Calculated properties

one V atom on a perfect InSe monolayer without a substrate by rev-vdW-DF2 on r2SCAN+rVV10 geometries (remark: not checked against measurements; the highest hop lies on one face, not in the crossing) → activation energy for penetration of the sheet from its lowest-energy site 1.30 eV